{"compound": "chalcopyrite BeSiN₂", "space_group": "I4̄2d", "method": "PET-OMat-S+D3(BJ) (machine-learned potential)", "directionally averaged lattice thermal conductivity κ_L at room temperature [W m⁻¹ K⁻¹]": 183.5, "lattice thermal conductivity κ_⊥ (normal to c) at room temperature [W m⁻¹ K⁻¹]": 175.9, "c-axis κ_lat at room temperature [W m⁻¹ K⁻¹]": 198.8, "Tr(κ_L)/3 at room temperature with zero isotopic mass variance [W m⁻¹ K⁻¹]": 192.4}
{"compound": "Zn₄S₃O", "space_group": "P4̄3m", "method": "r2SCAN", "remark": "doubtful", "directionally averaged lattice thermal conductivity κ_L at room temperature [W m⁻¹ K⁻¹]": 20.74, "Tr(κ_L)/3 at room temperature with zero isotopic mass variance [W m⁻¹ K⁻¹]": 21.79}
{"compound": "2H-AuAlO₂", "space_group": "P6₃/mmc", "method": "r2SCAN", "directionally averaged lattice thermal conductivity κ_L at room temperature [W m⁻¹ K⁻¹]": 38.37, "lattice thermal conductivity κ_⊥ (normal to c) at room temperature [W m⁻¹ K⁻¹]": 40.78, "c-axis κ_lat at room temperature [W m⁻¹ K⁻¹]": 33.56, "Tr(κ_L)/3 at room temperature with zero isotopic mass variance [W m⁻¹ K⁻¹]": 38.41}
{"compound": "CdCN₂", "space_group": "R3̄m", "method": "PBEsol", "directionally averaged lattice thermal conductivity κ_L at room temperature [W m⁻¹ K⁻¹]": 5.899, "Tr(κ_L)/3 at room temperature with zero isotopic mass variance [W m⁻¹ K⁻¹]": 5.944}
{"compound": "hexagonal diamond Si", "system": "biaxially strained by -1.5% in the (101̄0) plane", "method": "PET-OMAD-S (machine-learned potential)", "directionally averaged lattice thermal conductivity κ_L at room temperature [W m⁻¹ K⁻¹]": 90.04, "lattice thermal conductivity κ_⊥ (normal to c) at room temperature [W m⁻¹ K⁻¹]": 91.25, "c-axis κ_lat at room temperature [W m⁻¹ K⁻¹]": 87.60, "Tr(κ_L)/3 at room temperature with zero isotopic mass variance [W m⁻¹ K⁻¹]": 94.33, "experimental value": "unstrained Si (Fd-3m): thermal conductivity 150 W/(m K) (bulk); unstrained Si (diamond cubic, Fd-3m): thermal conductivity 150 W/(m K) (300 K); unstrained Si (diamond, Fd-3m): thermal conductivity 148 W/(m K)"}
{"compound": "YInCu₂O₄", "space_group": "R3̄m", "system": "periodic 1/1 multilayer", "method": "r2SCAN", "directionally averaged lattice thermal conductivity κ_L at room temperature [W m⁻¹ K⁻¹]": 13.03, "lattice thermal conductivity κ_⊥ (normal to c) at room temperature [W m⁻¹ K⁻¹]": 13.02, "c-axis κ_lat at room temperature [W m⁻¹ K⁻¹]": 13.03, "Tr(κ_L)/3 at room temperature with zero isotopic mass variance [W m⁻¹ K⁻¹]": 13.18}
{"compound": "Ga₈AsN₇", "space_group": "P3m1", "method": "PBEsol", "directionally averaged lattice thermal conductivity κ_L at room temperature [W m⁻¹ K⁻¹]": 46.84, "lattice thermal conductivity κ_⊥ (normal to c) at room temperature [W m⁻¹ K⁻¹]": 45.98, "c-axis κ_lat at room temperature [W m⁻¹ K⁻¹]": 48.58, "Tr(κ_L)/3 at room temperature with zero isotopic mass variance [W m⁻¹ K⁻¹]": 49.92}
{"compound": "AgHg2AlSe4", "space_group": "I-42m", "method": "r2SCAN", "remark": "doubtful: two programs disagree under PBEsol", "directionally averaged lattice thermal conductivity κ_L at room temperature [W m⁻¹ K⁻¹]": 0.473, "lattice thermal conductivity κ_⊥ (normal to c) at room temperature [W m⁻¹ K⁻¹]": 0.506, "c-axis κ_lat at room temperature [W m⁻¹ K⁻¹]": 0.406, "Tr(κ_L)/3 at room temperature with zero isotopic mass variance [W m⁻¹ K⁻¹]": 0.473}
{"compound": "Cd₂SeS", "space_group": "P3m1", "system": "periodic 4/4 multilayer", "method": "PET-MAD-S 1.6+D3(BJ) (machine-learned potential)", "remark": "doubtful: the k-mesh, or the interpolation on it, may be too coarse", "directionally averaged lattice thermal conductivity κ_L at room temperature [W m⁻¹ K⁻¹]": 4.694, "c-axis κ_lat at room temperature [W m⁻¹ K⁻¹]": 3.920, "Tr(κ_L)/3 at room temperature with zero isotopic mass variance [W m⁻¹ K⁻¹]": 4.815}
{"compound": "SiSn", "space_group": "P6̄m2", "system": "biaxially strained by -1% in the (0001) plane", "method": "PET-OMAD-S (machine-learned potential)", "directionally averaged lattice thermal conductivity κ_L at room temperature [W m⁻¹ K⁻¹]": 29.05, "lattice thermal conductivity κ_⊥ (normal to c) at room temperature [W m⁻¹ K⁻¹]": 31.99, "c-axis κ_lat at room temperature [W m⁻¹ K⁻¹]": 23.18, "Tr(κ_L)/3 at room temperature with zero isotopic mass variance [W m⁻¹ K⁻¹]": 32.50}
{"compound": "MgIn₂Se₄", "space_group": "I4̄", "method": "PET-MAD-S 1.6 (machine-learned potential)", "directionally averaged lattice thermal conductivity κ_L at room temperature [W m⁻¹ K⁻¹]": 4.878, "lattice thermal conductivity κ_⊥ (normal to c) at room temperature [W m⁻¹ K⁻¹]": 4.422, "c-axis κ_lat at room temperature [W m⁻¹ K⁻¹]": 5.790, "Tr(κ_L)/3 at room temperature with zero isotopic mass variance [W m⁻¹ K⁻¹]": 4.959}
{"compound": "Cu₂InGaSe₄", "space_group": "I4̄2m", "method": "PET-OMat-S (machine-learned potential)", "directionally averaged lattice thermal conductivity κ_L at room temperature [W m⁻¹ K⁻¹]": 5.380, "lattice thermal conductivity κ_⊥ (normal to c) at room temperature [W m⁻¹ K⁻¹]": 5.614, "c-axis κ_lat at room temperature [W m⁻¹ K⁻¹]": 4.913, "Tr(κ_L)/3 at room temperature with zero isotopic mass variance [W m⁻¹ K⁻¹]": 5.423}